When a two-dimensional (2D) nanosheet of ClRe3Se4 in P-1, triclinic (1 layer) is calculated with PBE+D3(BJ), the ionization potential is 6.30 eV.